{"compound": "monoclinic Y2TaNbO8", "space_group": "P2", "method": "MACE-MPA-0 (machine-learned potential)", "volume [Å³/atom]": 12.7}
{"compound": "tetragonal Cd2SiGeAs4", "space_group": "I-4", "method": "HSE06@PBE", "calculated band gap [eV]": 0.86}
{"compound": "1T-HfSe2", "system": "sheet, 4 layers", "method": "PBE+D3(BJ)", "avg. NN distance r_NN [angstrom]": 2.671, "thickness between the outermost atoms [angstrom]": 21.43, "avg. interlayer spacing [angstrom]": 6.085}
{"compound": "(010) monoclinic In2AlAs3 surface", "space_group": "Cc", "system": "12.8 Å film", "method": "PBE", "avg. NN distance r_NN [angstrom]": 2.536, "geometric slab thickness excluding atomic radii [angstrom]": 11.34, "shortest nearest-neighbor distance [angstrom]": 2.444}
{"compound": "2H-WSSe", "space_group": "P63mc", "system": "sheet, 2 layers", "method": "LDA", "m_e* [mₑ]": 0.58}
{"compound": "rhombohedral Li5TlIn", "space_group": "R3m", "method": "LDA", "calculated band gap [eV]": 0.00}
{"compound": "Sn2Ge2S4Te3Se", "system": "sheet", "method": "PBEsol", "E_f [eV per atom]": -0.13}
{"compound": "(11-20) hexagonal TiNbN2 surface", "space_group": "P-6m2", "system": "7.3 Å film", "method": "PBE", "near-Fermi-level density of states (DOS, window half-width ≈ 0.2 eV) [states/eV per atom]": 0.526}